Computed values

Crystal & Symmetry & Method & Mean distance from Pt to its 10 nearest neighbours [Å] \\
\hline
ordered PtGe$_{0.25}$Si$_{0.75}$ & No. 6 & GGA-PBEsol & 2.682 \\